formula & space group & functional & E_f [eV atom⁻¹] & observed \\
\hline
Mg3Ge2 & R-3c & r²SCAN & -0.2 & - \\
Ni3CoO7 & P-1 & r²SCAN & -1.0 & - \\
SnInAsSe & R3m & HSE06+D3 & -0.3 & - \\
wurtzite CdSe & P63mc & r²SCAN+rVV10 & -0.7 & formation enthalpy = -136 kJ/mol (α (hexagonal), 298 K) \\
Mg3Se4 & P21212 & r²SCAN+rVV10 & -1.2 & - \\
FeTl2LiF6 & Fm-3m & r²SCAN & -2.5 & - \\
VO2F & P21/c & r²SCAN & -2.6 & - \\
FeF3 & Pm-3m & r²SCAN+U & -2.6 & FeF3 (R-3c): formation enthalpy = -1042 kJ/mol (298 K) \\
AlGa2LiTe3 & P2/c & r²SCAN+rVV10 & -0.6 & - \\
Rh13Ag3In14 & P4/mmm & r²SCAN & -0.4 & - \\
La3Mg & P63/mmc & r²SCAN & 0.0 & - \\
W3Fe2O8 & Cc & r²SCAN+U & -1.8 & - \\
Mg2Lu2LiAsS4 & C2/m & r²SCAN & -1.8 & - \\
V3NbO10 & P4/n & r²SCAN+U & -2.5 & - \\
BiBaO3 & Pm-3m & r²SCAN+rVV10 & -2.0 & - \\
GaTl2Mg5 & I4/mcm & r²SCAN & -0.1 & - \\
ZrScLaBaO6 & P21/m & LDA & -3.7 & - \\
Ti2HfO6 & Pbcn & HSE06 & -3.3 & - \\
Ti4C3O & R-3m & r²SCAN & -1.5 & - \\
InAl4N5 & P21 & r²SCAN+rVV10 & -1.4 & - \\
Mg18YLiSe20 & P3m1 & r²SCAN+rVV10 & -1.5 & - \\
VCu3TeS3 & R3m & r²SCAN & -0.6 & - \\
NiSnSe & P213 & r²SCAN+rVV10 & -0.4 & - \\
TlSbSe2 & P-1 & r²SCAN+rVV10 & -0.4 & - \\
Bi2Mg2Ca & P-3m1 & HSE06 & -0.7 & - \\
Ni3Na6Si46 & Pm-3 & HSE06 & 0.0 & - \\
TaZrAsS & P3m1 & r²SCAN+rVV10 & -1.2 & - \\
VW2B6 & R-3m & r²SCAN+rVV10 & -0.5 & - \\
Lu2Zn5Hf5F36 & P-1 & PBE0 & -3.5 & - \\
IrSc2Ba3O9 & P-3m1 & HSE06 & -2.7 & - \\
ordered CdTe0.8S0.2 & R3m & r²SCAN & -0.6 & - \\
Sr2BiCoTi2O9 & P3c1 & r²SCAN+rVV10 & -2.8 & - \\